First-principles data

According to DFT (LDA), orthorhombic RuCoNiSi6 (ruthenium cobalt nickel silicide) [Imm2, no. 44] (+3% shear strain between [100] and [001]) has an average DOS within approximately ±0.2 eV of the Fermi level of 0.340 states/eV per atom, an E(ε) − E(0) of 1.516 meV per atom and a tangential stress of 1.189 GPa.
According to DFT (r2SCAN), cubic strontium hafnate [Pm-3m, no. 221] has a Voigt-Reuss-Hill Poisson ratio ν_VRH of 0.247, a polycrystalline longitudinal sound velocity of 6.582 km s⁻¹, a polycrystalline shear wave velocity of 3.817 km s⁻¹ and an elastic-constant Debye temperature TD of 525.3 K. Measurements on SrHfO3 (orthorhombic perovskite, Pnma) find a longitudinal speed of sound of 6118 m/s (ceramic, 298 K, 91% dense, ultrasonic pulse-echo), a transverse speed of sound of 3531 m/s (ceramic, 298 K, 91% dense, ultrasonic pulse-echo) and a Debye temperature of 490 K (ceramic, from elastic constants, 91% dense, ultrasonic pulse-echo).
According to DFT (PBEsol), Ba4HfO6 [R-3c] has an a of 10.32 Å, a c-axis lattice parameter of 12.85 Å, a crystallographic density Dx of 6.924 g/cc, an average distance from each atom to its closest neighbor of 2.348 Å, a shortest Hf–neighbor distance in the first coordination shell of 2.116 Å and a first-shell Hf bond distance (max.) of 2.116 Å.
At the HSE06@PBE level, ilmenite-type zinc metagermanate [R-3, no. 148] shows a calculated VBM–CBM gap of 3.88 eV.
According to DFT (PBE), Ge5Sn3 [P3m1] has an a of 4.306 Å, a c-axis lattice parameter of 14.16 Å, a crystallographic density Dx of 5.253 g/cc, an average distance from each atom to its closest neighbor of 2.582 Å, a shortest Ge–neighbor distance in the first coordination shell of 2.488 Å and a first-shell Ge bond distance (max.) of 2.697 Å.
According to PBE+D4, hexagonal silver oxide (-1% uniaxial strain along [11-20]) has a N(EF) of 0.681 states/eV per atom, an average vF of 3.640 10⁵ m/s, an E(ε) − E(0) of 0.248 meV per atom and a σ (uniaxial, tension positive) of -0.525 GPa.
According to DFT (r2SCAN), TaNb6N7 [R-3] (remark: doubtful: it includes the strain energy of another functional's geometry) has a formation enthalpy of -1.11 eV/atom.
At the DFT (PBE) level, B2 YRh [Pm-3m, no. 221] (remark: doubtful) shows an average DOS within approximately ±0.2 eV of the Fermi level of 0.546 states/eV per atom and an average vF of 4.838 10⁵ m/s.
At the DFT (PBEsol) level, trigonal Cd2PCl [P3m1, no. 156] shows a cell volume per atom of 27.3 Å³/atom.
At the PBE+D3(BJ) level, monoclinic SnSSe [P2/m, no. 10] (+2% uniaxial strain along [001]) shows an a of 5.876 Å, a length of lattice vector b of 3.743 Å, a c-axis lattice parameter of 6.621 Å, a crystallographic density Dx of 5.239 g/cc, an average distance from each atom to its closest neighbor of 2.645 Å and a shortest Se–neighbor distance in the first coordination shell of 2.707 Å.
According to DFT (PBE), monoclinic TiRuV4W2O20 [Pm, no. 6] (-1.2% uniaxial strain along [001]) (remark: doubtful: the gap is so narrow that the bands may be crossed or inverted) has a calculated direct band gap of 0.164 eV.
According to DFT (PBE), rhombohedral ordered ZnGa1.5Al0.5O4 [R-3m, no. 166] (+1.5% biaxial strain in the (0001) plane) (remark: doubtful) has a harmonic mean of the directional hole effective masses of 1.430 m0.